[r²SCAN] magnesium at the Σ13 (510)[001] symmetric tilt boundary of body-centered cubic Mo, lowest-energy site, one solute atom per 0.76 nm²: minimum Mg-Mo distance from the solute = 2.98 Å, Bader charge of the magnesium solute = 1.56 e, Voronoi polyhedral volume of the Mg solute atom = 19.9 Å3